Calculated properties

RPBE//r2SCAN+rVV10 gives the reaction O-H* + SiHCl3 → O-SiHCl2* + HCl (first ligand exchange) on OH-terminated amorphous InGaZnO4 (6.9 OH nm⁻²) (computational cell spanning 1.16 nm^2) (remark: not checked against measurements; one patch of a glass that a learned potential made) a reaction energy after byproduct desorption, relative to the separated reactants of -0.27 eV, a final-state energy with the by-product desorbed, referenced to the isolated reactants (best site found) of -0.11 eV, a net energy change for adsorption plus surface reaction, starting from separated reactants and excluding product desorption of -0.22 eV and an energy cost of releasing the product molecule from the surface into the gas phase of -0.05 eV. r2SCAN on r2SCAN+rVV10 geometries gives a C atom (in C6H20GeHfN3O3; bonded to 3 H and N; one of 6 alike) of the adsorbed product of the step Ge-O-H* + Hf(NMe2)4 → Ge-O-Hf(NMe2)3* + HNMe2 (earlier: GeCl4 binds at O-H and loses Cl as HCl, then H2O replaces the grafted group's Cl with OH, releasing HCl (three times)) on silanol-terminated SiO2 (α-cristobalite, (101) face) with 4.9 single ≡Si–OH sites per nm² (0.61 nm⁻² coverage) (remark: the product may have lower forms) an atoms-in-molecules (AIM) charge on C in the ground state of 0.41 e, a final-state partial charge on C from Bader analysis, including the charge of the core hole of -0.76 e, an adsorbate's uptake of Bader electrons in response to core ionisation (overstates the charge transfer) of 0.08 and a difference between the highest and lowest initial-state C 1s shifts of like atoms of 0.36 eV.